hexagonal Hf4SiC2S in P-6m2; AM05; formation energy -1.10 eV per atom
rhombohedral TaV2C2 in R-3m; MACE-MPA-0 (machine-learned potential); formation energy -0.57 eV per atom
TaNbWCu3 in Pm; DFT (PBEsol); formation energy 0.17 eV per atom
Ba2SrV2O8 in R-3m; AM05 (remark: doubtful: it includes the strain energy of another functional's geometry); formation energy -2.84 eV per atom